[DD-PBE0 on HSE06 geometries] α-Al2O3, Ca replacing Al complexed with Si replacing Al, charge -1, spin 1/2, about C1 symmetry, nucleus: O with 1 Si at 1.72 Å and 3 Al at 1.90 to 2.06 Å, 1.72 Å from the atom with the most spin (remark: this charge is never the stable one): ¹⁷O Fermi contact term = -73.4 MHz, anisotropic part b of the ¹⁷O hyperfine interaction (A∥ = a_iso + 2b) = -6.48 MHz, oxygen-17 quadrupole coupling constant (QCC) = -2.81 MHz, spin density integrated over the atom's Voronoi cell = 0.041 electrons
[DD-PBE0 on HSE06 geometries] monoclinic HfO2 (#14), Sr replacing Hf complexed with W replacing Hf, charge -1, spin 1/2, about C1 symmetry, nucleus: O with 1 W at 1.91 Å, 1 Hf at 2.07 Å and 1 Sr at 2.46 Å, 1.91 Å from the atom with the most spin: ¹⁷O Fermi contact term = 0.48 MHz, anisotropic part b of the ¹⁷O hyperfine interaction (A∥ = a_iso + 2b) = -10.8 MHz, spin density integrated over the atom's Voronoi cell = 0.068 electrons
[DD-PBE0 on HSE06 geometries] monoclinic ZrO2, Ca replacing Zr complexed with Cl replacing O, charge -2, spin 1/2, on the O site with 3 Zr at a mean 2.09 Å, about C1 symmetry, nucleus: O with 4 Zr at 2.16 to 2.29 Å, 3.75 Å from the atom with the most spin: ¹⁷O Fermi contact term = -0.76 MHz, anisotropic part b of the ¹⁷O hyperfine interaction (A∥ = a_iso + 2b) = -2.45 MHz, oxygen-17 quadrupole coupling constant (QCC) = -0.48 MHz, spin density integrated over the atom's Voronoi cell = 0.024 electrons